Computed values

* K$_{5}$H$_{4}$Cl (Immm): r2SCAN meta-GGA formation energy per atom -0.66 eV/atom
* Cd6SSeTe4 (P3m1): DFT-LDA (remark: doubtful: it includes the strain energy of another functional's geometry) formation energy per atom -0.41 eV/atom
* Mg$_{2}$Cd$_{4}$S$_{5}$Se (Pmm2): r²SCAN+SOC formation energy per atom -1.01 eV/atom
* WMoSi$_{2}$ (P4mm): LAK formation energy per atom -0.23 eV/atom
* Ge$_{2}$Se$_{3}$ (R$\bar{3}$m): rVV10 formation energy per atom -0.18 eV/atom
* YAlB (Cmcm): AM05 formation energy per atom -0.22 eV/atom
* Cu$_{2}$CrS$_{4}$ (I$\bar{4}$2m): vdW-DF-cx formation energy per atom -0.54 eV/atom
* Rb$_{2}$PdF$_{2}$I$_{2}$ (Pmm2): r2SCAN meta-GGA formation energy per atom -1.77 eV/atom
* MgNb$_{2}$S$_{6}$ (C2/m): MACE-MPA-0 (machine-learned potential) (remark: doubtful: it relaxed to a cell whose proportions differ from the given one's by over 8%) formation energy per atom -0.79 eV/atom
* Hf3S2Se3Te (P3m1): r²SCAN-L (remark: doubtful: it includes the strain energy of another functional's geometry) formation energy per atom -1.47 eV/atom
* BaCuTe$_{2}$ (I$\bar{4}$m2): HSE06 hybrid DFT (remark: doubtful: it includes the strain energy of another functional's geometry) formation energy per atom -0.98 eV/atom
* LiZrPdGa (F$\bar{4}$3m): RPA@r²SCAN formation energy per atom -0.67 eV/atom
* SrTiSb (I4/mmm): HSE06 hybrid DFT (remark: doubtful: a missing or small moment may come from starting with too little spin, or none) formation energy per atom -0.64 eV/atom
* Zn$_{2}$Ga$_{2}$O$_{5}$ (R3m): r2SCAN meta-GGA formation energy per atom -1.84 eV/atom
* Y3Al2InN6 (C2/m): r²SCAN+D3(BJ)-ATM formation energy per atom -1.24 eV/atom
* Sr$_{2}$CuGe (R3m): DFT (PBEsol) formation energy per atom -0.37 eV/atom
* BaGeF (R$\bar{3}$m): DFT-LDA formation energy per atom -2.45 eV/atom
* Rh$_{5}$Al$_{3}$ (Cmmm): r²SCAN+SOC (remark: doubtful: it includes the strain energy of another functional's geometry) formation energy per atom -0.79 eV/atom
* V$_{2}$AgCu (P4mm): SOGGA11 formation energy per atom 0.19 eV/atom
* CoIr7 (Fm-3m): HSE06 hybrid DFT formation energy per atom -0.08 eV/atom
* Mg$_{6}$CdZnTe$_{8}$ (P4/mmm): DFT (PBEsol) formation energy per atom -0.66 eV/atom
* MgGeAs$_{2}$O$_{8}$ (C2/m): RPA@r²SCAN formation energy per atom -1.83 eV/atom
* CdAgGaSe$_{2}$S (P1): PET-OMat-S (machine-learned potential) formation energy per atom -0.51 eV/atom
* IrRuGe (P-62m): HSE06 hybrid DFT formation energy per atom -0.10 eV/atom
* K$_{4}$Li$_{4}$Te$_{3}$Se (Pm): r2SCAN meta-GGA formation energy per atom -1.26 eV/atom
* Nb2CrZn (P4/mmm): RPA@r²SCAN formation energy per atom 0.02 eV/atom
* Ca$_{2}$AlSi$_{3}$ (Imm2): HSE06 hybrid DFT (remark: doubtful: it includes the strain energy of another functional's geometry) formation energy per atom -0.35 eV/atom
* Mn$_{3}$Si (trimanganese silicide) (Pm$\bar{3}$n): DFT (PBEsol) formation energy per atom -0.34 eV/atom [lab value: Mn3Si (Fm-3m): formation enthalpy = -103 kJ/mol (298 K)]
* Cu$_{2}$GaAlSe$_{4}$ (I$\bar{4}$2m): HSE06 hybrid DFT formation energy per atom -0.71 eV/atom
* Ta$_{2}$CuCS$_{2}$ (P3m1): DFT-LDA (remark: doubtful: it includes the strain energy of another functional's geometry) formation energy per atom -0.85 eV/atom
* ScPt$_{5}$Al$_{2}$ (I4/mmm): HSE06 hybrid DFT formation energy per atom -1.27 eV/atom
* In3BP2Sb2 (Cm): DFT (PBEsol) formation energy per atom 0.15 eV/atom